First-principles data

crystal & space group & system & functional & remark & result \\
\hline
CoTi & Pm-3m & - & mBEEF & - & density of states N(E) averaged over approximately EF ± 0.4 eV 0.620 states/eV per atom; spin polarisation in the vicinity of the Fermi level 54.12 %; max. atomic spin moment ms 1.317 μ_B \\
MoPt2-type Pt2W & - & Pb dopant on a W site, on 1 of 9 sublattice sites & N12 & - & density of states N(E) averaged over approximately EF ± 0.4 eV 0.536 states/eV per atom \\
Ga2Co3Fe & P-3m1 & Mn dopant on a Fe site, doped with 25% manganese & DFT (PBEsol) & - & density of states N(E) averaged over approximately EF ± 0.4 eV 0.551 states/eV per atom; spin polarisation in the vicinity of the Fermi level 10.41 %; total magnetization of the cell 19.66 μ_B; max. atomic spin moment ms 2.795 μ_B \\
Ca2Pt4CuSi3 & P-4m2 & - & DFT (PBEsol) & - & density of states N(E) averaged over approximately EF ± 0.4 eV 0.507 states/eV per atom \\
Sn2CuAu2Ni3 & Pm & neutral Au monovacancy (next to 2 Au, 6 Ni and 4 Sn), simulation box of 32 atoms & DFT (r2SCAN) & - & density of states N(E) averaged over approximately EF ± 0.4 eV 0.550 states/eV per atom \\
Zr5GeSb3 & P6_3/mcm & - & DFT (r2SCAN) & - & density of states N(E) averaged over approximately EF ± 0.4 eV 0.451 states/eV per atom \\
BaSbAs2 & C2/m & Pb dopant on a Sb site, on 1 of 8 sublattice sites & DFT-LDA & - & density of states N(E) averaged over approximately EF ± 0.4 eV 0.173 states/eV per atom \\
AgRuSc2C & P4/mmm & Si dopant on a C site, on 1 of 6 sublattice sites & DFT (PBEsol) & - & density of states N(E) averaged over approximately EF ± 0.4 eV 0.558 states/eV per atom \\
Au3NiAs8 & R-3 & - & r2SCAN+rVV10 & - & density of states N(E) averaged over approximately EF ± 0.4 eV 0.406 states/eV per atom \\
RhCaN & P4_2/mmc & Ir dopant on a Rh site, on 1 of 8 sublattice sites & r2SCAN+SOC & - & density of states N(E) averaged over approximately EF ± 0.4 eV 0.377 states/eV per atom \\
RhPtAl2 & Cmmm & neutral Al vacancy, 32-atom cell & SCAN+rVV10 & - & density of states N(E) averaged over approximately EF ± 0.4 eV 0.270 states/eV per atom \\
Ag3Pd & P6_3/mmc & neutral Pd monovacancy, simulation box of 24 atoms & HLE17 & - & density of states N(E) averaged over approximately EF ± 0.4 eV 0.234 states/eV per atom \\
Ti3LiO6 & R3 & - & DFT (r2SCAN) & - & density of states N(E) averaged over approximately EF ± 0.4 eV 0.364 states/eV per atom; spin polarisation in the vicinity of the Fermi level 46.00 %; max. atomic spin moment ms 0.337 μ_B \\
L12 Al3Ti & - & - & r2SCAN-L & - & density of states N(E) averaged over approximately EF ± 0.4 eV 0.554 states/eV per atom \\
Mo3Nb2Ti & P4/mmm & Ta dopant on a Nb site, on 1 of 8 sublattice sites & DFT (PBEsol) & - & density of states N(E) averaged over approximately EF ± 0.4 eV 1.013 states/eV per atom \\
Ni5PdFe4 & Pmmm & - & BEEF-vdW & - & density of states N(E) averaged over approximately EF ± 0.4 eV 0.854 states/eV per atom; spin polarisation in the vicinity of the Fermi level -56.87 %; max. atomic spin moment ms 2.825 μ_B \\
Ti2VMo5N4 & Pmm2 & neutral N vacancy (next to 5 Mo and 1 V), 24-atom cell & DFT (PBEsol) & - & density of states N(E) averaged over approximately EF ± 0.4 eV 0.603 states/eV per atom \\
Y8C3NS4 & R-3m & - & r2SCAN+D3(BJ) & - & density of states N(E) averaged over approximately EF ± 0.4 eV 0.141 states/eV per atom \\
Ga4InPN3Sb & Cm & - & DFT (PBEsol) & doubtful & density of states N(E) averaged over approximately EF ± 0.4 eV 0.118 states/eV per atom \\
Pt2S2SeTe & P2/m & - & mBEEF & - & density of states N(E) averaged over approximately EF ± 0.4 eV 0.174 states/eV per atom \\
CsCl-type PbLi & - & - & hybrid DFT (HSE06) & - & density of states N(E) averaged over approximately EF ± 0.4 eV 0.289 states/eV per atom \\
paolovite (SnPd2) & - & Au dopant on a Sn site, on 1 of 8 sublattice sites & DFT (PBEsol) & - & density of states N(E) averaged over approximately EF ± 0.4 eV 0.330 states/eV per atom \\
V2MoFe & P4/mmm & - & HSEsol & - & density of states N(E) averaged over approximately EF ± 0.4 eV 0.328 states/eV per atom \\
Hf2TaIr & P4/mmm & - & hybrid DFT (HSE06) & - & density of states N(E) averaged over approximately EF ± 0.4 eV 0.629 states/eV per atom \\
Bi4BaO6Br2 & I4/mmm & Cl dopant on an O site (next to 2 Bi), on 1 of 12 sublattice sites & rVV10 & doubtful & density of states N(E) averaged over approximately EF ± 0.4 eV 0.093 states/eV per atom \\
InCa5Si2 & Fmmm & - & MS0 & - & density of states N(E) averaged over approximately EF ± 0.4 eV 0.544 states/eV per atom \\
GaFeGe & Fddd & - & hybrid DFT (HSE06) & - & density of states N(E) averaged over approximately EF ± 0.4 eV 0.306 states/eV per atom; spin polarisation in the vicinity of the Fermi level -5.65 %; max. atomic spin moment ms 2.334 μ_B \\
Zr4TiIn5 & P4/mmm & neutral In-on-Ti antisite, 40-atom cell & DFT (r2SCAN) & - & density of states N(E) averaged over approximately EF ± 0.4 eV 0.573 states/eV per atom \\
Ga6Zr10N & P-31m & - & vdW-DF-C09 & - & density of states N(E) averaged over approximately EF ± 0.4 eV 0.836 states/eV per atom \\
AlGa3Ag4Ba2 & C222 & neutral Al on the Ag site (site 1 of 3), simulation box of 30 atoms & DFT (r2SCAN) & - & density of states N(E) averaged over approximately EF ± 0.4 eV 0.526 states/eV per atom \\
orthorhombic CoLa2O4 & - & neutral O monovacancy (6-fold site), simulation box of 28 atoms & DFT (r2SCAN) & - & density of states N(E) averaged over approximately EF ± 0.4 eV 0.141 states/eV per atom; spin polarisation in the vicinity of the Fermi level -73.53 %; total magnetization of the cell 9.937 μ_B; max. atomic spin moment ms 2.519 μ_B \\
Sn4CuAu3 & P-3m1 & neutral Au monovacancy (site 4 of 4), simulation box of 48 atoms & DFT (r2SCAN) & - & density of states N(E) averaged over approximately EF ± 0.4 eV 0.349 states/eV per atom \\